Simulation summary

formula  case  functional  average Zr–O(carboxyl) bond length [Å]  average distance from zirconium to the coordinated amino nitrogen [Å]  mean Zr–O(hydroxido) bond length [Å]  hydrogen-bond number NHB (donor: solute, acceptor: outer waters)  number of solute–outer water hydrogen bonds with the solute as acceptor
aqueous [Zr(C2H4NO2)2(OH)3]⁻  pentagonal bipyramidal, singlet, ligand bound by 2 amine N and 2 carboxyl O; ligand, in any protonation state: glycinate  B3LYP-D4/C-PCM with 12 explicit outer waters  2.248  2.392  2.070  3  8